DFT results

formula & space group & system & method & remark & result \\
\hline
Si0.5Ge0.5(100)-(2×1) with one H on each dimer atom, then H replaced by Cl at 6.5 per nm² & - & recoil ejection of GeCl from the surface, 1.22 nm² cell, 0 K, initial velocity along the outward normal given to the whole GeCl unit, which is anchored by 3 Ge-Si bonds and whose Ge sits 2.09 Å below the top atom & r²SCAN molecular dynamics & not checked against measurements; the threshold for a recoil of one of its atoms alone could be quite different & threshold recoil energy 7.82 eV; ratio of threshold recoil energy to frozen-atom removal energy 1.44 \\
β-Ga2O3 (C2/m) with Bi on 1.67% of the Ga sites (6.3×10²⁰ cm⁻³) & - & periodic array of neutral dopants, site beside 6 O, at the undoped r2SCAN lattice, no spin-orbit coupling & LAK on r²SCAN geometries & not checked against measurements & energy of the lowest split conduction-band-edge level in the doped crystal relative to the undoped edge -2.037 eV; fraction of conduction-band-edge spectral weight in the lowest of the split levels 12 %; change in energy on doping of the second-lowest level arising from the conduction band edge splitting 0.169 eV; unfolding weight of the second CBM sublevel in order of increasing energy 87 % \\
uncoated W2N(001) in the tetragonal β-Mo2N structure type & - & ordered monolayer of the carboxylic acid C9H18O2 (R-COOH → RCOO* + ½ H2, R = octyl), 3.64 molecules per square nanometre, with 2 in the computational cell & BEEF-vdW on rev-vdW-DF2 geometries & not checked against measurements & bare-substrate work function 4.18 eV \\
wurtzite GaN & P6_3mc & Sc-Mn pair (Sc_Ga–Mn_Ga), charge +2, spin 1, about Cs symmetry, nucleus: Mn with 4 N at 1.78 to 1.81 Å, part of the defect and with the most spin & HSE06 hybrid DFT & - & net unpaired spin inside the atomic Voronoi polyhedron 2.194 electrons; net s-electron spin within the atom's projector augmented-wave sphere 0.016 electrons; p-orbital spin population in the atom's PAW sphere -0.009 electrons; atomic d spin population ρd (PAW sphere) 2.161 electrons \\